DFT results

| Crystal | System | Theory | Electronic DOS in a window of about ±0.2 eV centered on the Fermi energy [states/eV per atom] |
|---|---|---|---|
| Y3Pt2Ni | (110) film, about 12 Å thick ({110} on the underlying cubic axes), with Co for the outermost Pt | HSE03 | 0.679 |